First-principles data

r2SCAN meta-GGA gives the neutral Ti vacancy (V_Ti) (site 2 of 3) in monoclinic rubidium hexatitanate (Rb2Ti6O13) (C2/m) (supercell size: 42 atoms, reference: pure elements) an E_f of 15.6 eV. DFT (PBEsol) predicts that neutral Bi on the In site (Bi_In) (site 1 of 3) in rhombohedral In4Bi3 (R-3) (In-rich limit, 28-atom supercell) has an E_f of 0.2 eV. HSE06 hybrid DFT gives the neutral La vacancy (V_La) in tetragonal CaLa2SbN (P4/mmm) (supercell size: 30 atoms, reference: pure elements) (remark: doubtful: it includes the strain energy of another functional's geometry) an E_f of 0.3 eV. DFT-LDA gives the neutral Ir vacancy (V_Ir) in tetragonal TaRu3IrCo3 (P-4m2) (supercell size: 32 atoms, reference: pure elements) (remark: doubtful: it includes the strain energy of another functional's geometry) an E_f of 3.2 eV. HSE06 hybrid DFT gives the neutral Bi vacancy (V_Bi) (6-fold site) in monoclinic ScBi3O6 (P2_1/c) (supercell size: 40 atoms, reference: pure elements) (remark: doubtful: it includes the strain energy of another functional's geometry) an E_f of 3.4 eV. HSE06 hybrid DFT predicts that the neutral Sr vacancy (V_Sr) in orthorhombic SrCuInS3 (Cmcm) (supercell size: 36 atoms, reference: pure elements) (remark: doubtful: it includes the strain energy of another functional's geometry) has an E_f of 6.4 eV. DFT (PBEsol) gives the neutral Al vacancy (V_Al) (site 1 of 4) in trigonal Sr3CaAl8 (P3m1) (supercell size: 36 atoms, reference: pure elements) an E_f of 1.4 eV. DFT (PBEsol) gives neutral Ir on the Ti site (Ir_Ti) in orthorhombic TiIrO4 (Pmn2_1) (supercell size: 48 atoms, reference: pure elements) an E_f of 6.7 eV. HSE06 hybrid DFT predicts that the neutral C vacancy (V_C) (next to 6 Ti) in tetragonal HfNbTi3C5 (I4mm) (supercell size: 50 atoms, reference: pure elements) (remark: doubtful: it includes the strain energy of another functional's geometry) has an E_f of 0.8 eV. DFT (PBEsol) predicts that the neutral Al vacancy (V_Al) (site 1 of 3) in monoclinic ScGa4Al3N8 (Cm) (supercell size: 32 atoms, reference: pure elements) (remark: doubtful: the cell, or its vacuum, may be too small for this result) has an E_f of 8.3 eV. r2SCAN meta-GGA gives the neutral K vacancy (V_K) (next to 6 Bi and 8 K) in rhombohedral K5AuBi2 (R-3m) (supercell size: 32 atoms, reference: pure elements) an E_f of 0.9 eV. HSE06 hybrid DFT predicts that the neutral Ti vacancy (V_Ti) in monoclinic AgCrTiS4 (P2/m) (supercell size: 28 atoms, reference: pure elements) (remark: doubtful: it includes the strain energy of another functional's geometry) has an E_f of 6.9 eV.